Pd2Pt3Zn4(11-20) slab in P-3m1, d_slab = 4.3 Å by DFT-r2SCAN => γ_surf 1.5 J/m^2
C2Cl15NSc10 in P1 by HISS => D(E) averaged from about 0.4 eV below to about 0.4 eV above EF 0.256 states/eV per atom
NbS5TeW2, neutral missing W atom (v_{W}) (next to 4 S and 2 Te) in a sheet, 27-atom supercell, referenced to the pure elements by PET-MAD-S 1.6 (machine-learned potential) => formation enthalpy 4.2 eV
β-YDS in C2/m, Si-site Re (Re_{Si}), 1-in-6 replacement by DFT-PBEsol => calculated widest DOS gap near the Fermi level EF 2.946 eV, calculated energy separation between the highest filled and lowest empty states 0.422 eV
AuCrSe4 in P2/m, neutral missing Se atom (v_{Se}) (next to 2 Cr and 1 Se), 24-atom supercell by BEEF-vdW => calculated energy separation between the highest filled and lowest empty states 0.000 eV
RbCaCl3 in P4/mbm, (101) surface, 8.7 Å film by DFT-r2SCAN => γ_surf 0.4 J/m^2
Au2InSn in Pmmn, (100) surface, 8.5 Å film by r2SCAN+SOC => workfunction 4.5 eV
AgCu2(110) slab in I4/mmm, d_slab = 9.6 Å by BEEF-vdW => calculated band gap 0.0 eV
Al2Ti3W3(10-10) slab in R32, d_slab = 8.2 Å by DFT-r2SCAN => D(E) averaged from about 0.2 eV below to about 0.2 eV above EF 0.870 states/eV per atom
Ga4Hf3Mg4Rh4Zr in P-43m by rSCAN => refractive index at 193 nm 1.303, k (193 nm) 2.276
Cu3TaNbO8 in P1 by DFT-HSE06 (remark: not the ground state) => formation energy from the elements -1.9 eV atom⁻¹
Pd2PtZr in P4/mmm, neutral missing Pt atom (v_{Pt}), 32-atom supercell by DFT-r2SCAN => average outward relaxation of the first-neighbor shell around the defect -0.018 Å, largest displacement of a host atom 0.043 Å
SrCoSeO6 in P312, (11-20) surface, 4.9 Å film by DFT-r2SCAN => γ_surf 0.6 J/m^2
Ag2KRb3Sb2 in Pm, K-site Na (Na_{K}), 1-in-4 replacement by DFT-HSE06 => calculated widest DOS gap near the Fermi level EF 1.609 eV, calculated energy separation between the highest filled and lowest empty states 1.609 eV
AgC2K in P4/mmm by HLE16 => calculated widest DOS gap near the Fermi level EF 3.901 eV, calculated energy separation between the highest filled and lowest empty states 3.901 eV
triclinic La2O9W2, W-site Ba (Ba_{W}) (5-fold site), 1-in-4 replacement by DFT-PBEsol (remark: doubtful: it relaxed to a cell whose proportions differ from the given one's by over 8%) => net spin magnetisation per cell 4 μ_B, largest atomic spin magnetic moment 0.689 μ_B